Computed values

## stishovite (SiO2)
RPBE results
remark: doubtful: it includes the strain energy of another functional's geometry
energy per atom referenced to the P43212 structure: 291.0 meV atom⁻¹

## Ge-IV
Tersoff (force field) results
energy per atom referenced to the P43212 structure: -221.8 meV atom⁻¹